r2SCAN meta-GGA run on AlAs, V_{As}–H_{i} pair, charge 0, C2v symmetry, local vibrational mode: the highest of 7, an asymmetric Al-H-Al stretch (remark: the cell may be too small; may depend on the cell's size and k-points) finished: mode kinetic energy fraction on the defect H = 0.99, tilt of the defect H atom's oscillation direction away from ⟨110⟩ = 0 deg
r2SCAN meta-GGA run on InP, C_{P}–Cd_{In} pair, charge -1, C3v symmetry, local vibrational mode: the highest of 2, 2-fold degenerate (remark: may depend on the cell's size and k-points) finished: mode kinetic energy fraction on the defect C = 0.95